{"formula": "the aqueous equilibrium [Ni(H2PO4)(H2O)5]⁺ + H2PO4⁻ ⇌ [Ni(H2PO4)2(H2O)4] + H2O", "case": "ligand, in any protonation state: phosphate", "xc": "ωB97M-V/C-PCM//B3LYP-D4 with no outer waters", "remark": "the same calculation in ωB97M-V/SMD missed its lab check", "binding constant expressed as log10 K at 25 °C": 9.2}
{"formula": "the aqueous equilibrium [Fe(CN)5(H2O)]²⁻ + CN⁻ ⇌ [Fe(CN)6]³⁻ + H2O", "case": "ligand, in any protonation state: cyanide", "xc": "ωB97M-V/SMD//B3LYP-D4 with 12 explicit outer waters", "remark": "this method missed its lab check; the method's mean absolute error on like measurements is 1.8 log units", "binding constant expressed as log10 K at 25 °C": 6.8, "standard-state reaction Gibbs free energy (25 °C) [kJ/mol]": -38.6}
{"formula": "aqueous-phase ligand exchange [Ag(H₂O)₅]⁺ + C₂H₃O₂⁻ → [Ag(C₂H₃O₂)(H₂O)₂] + 3 H₂O", "case": "ligand, in any protonation state: acetate", "xc": "PBE0-D3(BJ)/SMD//B3LYP-D4 with no outer waters", "remark": "the same calculation in ωB97M-V/SMD missed its lab check; the method's mean absolute error on like measurements is 8.8 log units; a structure keeps a stray imaginary mode", "binding constant expressed as log10 K at 25 °C": 6.1}
{"formula": "complexation reaction [Ag(H₂O)₅]⁺ + SO₄²⁻ → [Ag(SO₄)(H₂O)₃]⁻ + 2 H₂O in water", "case": "ligand, in any protonation state: sulfate", "xc": "ωB97M-V/C-PCM//B3LYP-D4 with no outer waters", "remark": "the same calculation in ωB97M-V/SMD missed its lab check; a structure keeps a stray imaginary mode", "binding constant expressed as log10 K at 25 °C": 8.9}
{"formula": "reaction [Sr(H₂O)₉]²⁺ + NH₂OH ⇌ [Sr(NH₂OH)(H₂O)₇]²⁺ + 2 H₂O in aqueous solution", "case": "ligand, in any protonation state: hydroxylamine", "xc": "ωB97M-V/SMD//B3LYP-D4 with no outer waters", "remark": "this method missed its lab check; the method's mean absolute error on like measurements is 8.1 log units", "binding constant expressed as log10 K at 25 °C": -0.5, "standard-state reaction Gibbs free energy (25 °C) [kJ/mol]": 3.1}
{"formula": "the aqueous equilibrium [Au(H2O)2]⁺ + C2H2N3⁻ ⇌ [Au(C2H3N3)(OH)] + H2O", "case": "ligand, in any protonation state: 1,2,4-triazole", "xc": "ωB97M-V/SMD//B3LYP-D4 with no outer waters", "remark": "this method missed its lab check; the method's mean absolute error on like measurements is 8.1 log units", "binding constant expressed as log10 K at 25 °C": 19.9, "standard-state reaction Gibbs free energy (25 °C) [kJ/mol]": -113.4}
{"formula": "aqueous-phase ligand substitution [Pb(H₂O)₆]²⁺ + C₄H₄O₆²⁻ → [Pb(C₄H₄O₆)(H₂O)] + 5 H₂O", "case": "ligand, in any protonation state: L-tartrate", "xc": "ωB97M-V/C-PCM//B3LYP-D4 with no outer waters", "remark": "the same calculation in ωB97M-V/SMD missed its lab check", "binding constant expressed as log10 K at 25 °C": 16.3}
{"formula": "aqueous-phase ligand substitution [Pd(H₂O)₄]²⁺ + C₃H₂O₄²⁻ → [Pd(C₃H₂O₄)(H₂O)₂] + 2 H₂O", "case": "ligand, in any protonation state: malonate", "xc": "ωB97M-V/SMD//B3LYP-D4 with 12 explicit outer waters plus a DLPNO-CCSD(T) correction found without them", "remark": "the same calculation in ωB97M-V/SMD missed its lab check; the method's mean absolute error on like measurements is 2.3 log units; a structure keeps a stray imaginary mode", "binding constant expressed as log10 K at 25 °C": 12.9}
{"formula": "displacement of one H₂O from [Ba(H₂O)₉]²⁺(aq) by C₂O₄²⁻(aq) to form [Ba(C₂O₄)(H₂O)₈](aq)", "case": "ligand, in any protonation state: oxalate", "xc": "PBE0-D3(BJ)/SMD//B3LYP-D4 with 12 explicit outer waters", "remark": "the same calculation in ωB97M-V/SMD missed its lab check; the method's mean absolute error on like measurements is 2.2 log units", "binding constant expressed as log10 K at 25 °C": 3.2}
{"formula": "the aqueous equilibrium [Ga(H2O)6]³⁺ + C2H2N3⁻ ⇌ [Ga(C2H3N3)(OH)(H2O)4]²⁺ + H2O", "case": "ligand, in any protonation state: 1,2,4-triazole", "xc": "ωB97M-V/SMD//B3LYP-D4 with 12 explicit outer waters plus a DLPNO-CCSD(T) correction found without them", "remark": "the same calculation in ωB97M-V/SMD missed its lab check; the method's mean absolute error on like measurements is 2.3 log units", "binding constant expressed as log10 K at 25 °C": 9.1}
{"formula": "the aqueous equilibrium [GaF3(H2O)3] + F⁻ ⇌ [GaF4(H2O)2]⁻ + H2O", "xc": "PBE0-D3(BJ)/SMD//B3LYP-D4 with no outer waters", "remark": "the same calculation in ωB97M-V/SMD missed its lab check; the method's mean absolute error on like measurements is 8.8 log units", "binding constant expressed as log10 K at 25 °C": 14.5}
{"formula": "the aqueous equilibrium [Bi(H2O)8]³⁺ + NH2OH ⇌ [Bi(NH2OH)(H2O)7]³⁺ + H2O", "case": "ligand, in any protonation state: hydroxylamine", "xc": "ωB97M-V/SMD//B3LYP-D4 with 12 explicit outer waters", "remark": "this method missed its lab check; the method's mean absolute error on like measurements is 1.8 log units", "binding constant expressed as log10 K at 25 °C": 5.4, "standard-state reaction Gibbs free energy (25 °C) [kJ/mol]": -30.7}